Computed values

With r2SCAN meta-GGA, we obtain for K4Y3U2S10 [R-3m] a formation enthalpy of -2.04 eV per atom.
With r2SCAN+D4, we obtain for POF3 [R3m, No. 160] a formation enthalpy of -2.63 eV per atom.
With HSE06 hybrid DFT, we obtain for Bi(OH)2F [P2_1/m, No. 11] a formation enthalpy of -1.37 eV per atom.
Calculations on Ra2SiO4 [P3m1, No. 156] with r2SCAN meta-GGA yield a formation enthalpy of -2.84 eV per atom.